First-principles data

We ran r²SCAN+rVV10 and r²SCAN on Bi2Sn3Te6 (R-3m) and found that its ν of the strongest IR band is 38 cm^-1, its intensity of the strongest infrared line is 7623 km/mol, its total intensity of the IR-active modes is 9446 km/mol and its highest infrared-active longitudinal optical mode frequency is 141 cm^-1. We ran r2SCAN meta-GGA on BaCaGa4O8 (P-31m) and found that its ν of the strongest IR band is 537 cm^-1, its intensity of the strongest infrared line is 2373 km/mol, its total intensity of the IR-active modes is 7805 km/mol and its highest infrared-active longitudinal optical mode frequency is 884 cm^-1. When hexagonal Na3Sb is calculated with r²SCAN+rVV10 and r²SCAN, the ν of the strongest IR band is 109 cm^-1, the intensity of the strongest infrared line is 266 km/mol, the total intensity of the IR-active modes is 542 km/mol and the highest infrared-active longitudinal optical mode frequency is 209 cm^-1. We ran r2SCAN meta-GGA on Ca4Bi6O13 (Amm2) and found that its ν of the strongest IR band is 354 cm^-1, its intensity of the strongest infrared line is 2275 km/mol, its total intensity of the IR-active modes is 19551 km/mol and its highest infrared-active longitudinal optical mode frequency is 714 cm^-1.